Calculated properties

* Co2NiCu (R3m): DFT (PBEsol) calculated energy gap 0.0 eV
* Sn2SSe (Amm2), on the lattice of Pb2SSe: revPBE calculated energy gap 0.6 eV